DFT results

Formula  Space group  System  Theory  Remark  Result
CuAu-I ordered InGaAs2  No. 115  C atom occupying an As lattice site, In and Ga in alternate (001) planes (the real alloy is mostly random), charge -1, C2v symmetry, local vibrational mode: the highest of 3  PBEsol at r2SCAN's lattice  -  harmonic mode frequency ω (64-site supercell, Brillouin zone sampled at one point) 557 1/cm
alpha-Al2O3  R-3c  interstitial H next to interstitial H, charge +2, C1 symmetry, local vibrational mode: the highest of 6, mainly a stretch of O-H  HSE06 at r2SCAN's lattice  rough, as the stretch pulls hard on its neighbours  harmonic frequency ω 3342 1/cm
hydroxylated α-cristobalite SiO2(101) (single silanols, 4.9 OH/nm²)  -  gain peak (mostly the antisymmetric deformation of CH3 bonded to Si) in the infrared difference spectrum (after less before, reacting groups only, field normal to the surface, 20 cm-1 line width) of the step O-H* + SiMe2(NMe2)2 → O-SiMe2(NMe2)* + HNMe2, computational cell 1.6 nm² in area  r2SCAN+rVV10  such values missed their lab check in r2SCAN+rVV10; the product may have lower forms  harmonic frequency ω 1449 1/cm
bixbyite indium(III) oxide  -  N atom occupying an O lattice site, charge 0, C1 symmetry, local vibrational mode: the only one, mainly a stretch of In-N  HSE06 at r2SCAN's lattice  its lab check passed, but had no case like this; may lie within the host's longitudinal optical band  harmonic frequency ω 646 1/cm
gaseous WF3⁻  -  triplet, anion of: tungsten trifluoride  ωB97X-D3(BJ)  -  harmonic frequency ω_1 (of 6 modes, lowest first) 117 1/cm; harmonic frequency ω_2 (of 6 modes, lowest first) 121 1/cm; harmonic frequency ω_3 (of 6 modes, lowest first) 150 1/cm; harmonic frequency ω_4 (of 6 modes, lowest first) 607 1/cm; harmonic frequency ω_5 (of 6 modes, lowest first) 607 1/cm; harmonic frequency ω_6 (of 6 modes, lowest first) 619 1/cm
hydroxyl-terminated monoclinic HfO2(-111) with 2.3 terminal and 2.3 bridged OH per nm²  -  band of the Hf-Cl stretch of Cl bonded to Hf (one mode per cell) at the reacting site before the step (O)2HfCl2* + H2O → (O)2HfCl(OH)* + HCl (earlier: HfCl4 binds at O-H and loses Cl as HCl, then the grafted group loses Cl as HCl to another O-H), computational cell 1.3 nm² in area  r2SCAN+rVV10  such values missed their lab check in r2SCAN+rVV10  harmonic frequency ω 373 1/cm; harmonic wavenumber ν̃ of the deuterated analogue (D instead of H) 374 1/cm
beta-silicon nitride  -  complex of a C atom occupying a Si lattice site and a B atom occupying a Si lattice site, charge 0, C1 symmetry, local vibrational mode: the highest of 5, mainly a stretch of N-C  HSE06 at r2SCAN's lattice  -  harmonic frequency ω 1379 1/cm
Si(100)-(2×1), with one H on each dimer atom  -  band of the symmetric C-H stretch of CH2 bonded to C and Si (mixed with the C-H stretch of CH2 bonded to two C; one mode per cell) at the reacting site after the step Si-H* + Si(nPr)(OMe)3 → Si-Si(nPr)(OMe)2* + MeOH, 1.2 nm² cell  r2SCAN+rVV10  the product may have lower forms  harmonic frequency ω 2995 1/cm; anharmonicity-corrected wavenumber (Morse model) 2864 1/cm; harmonic wavenumber ν̃ of the deuterated analogue (D instead of H) 2178 1/cm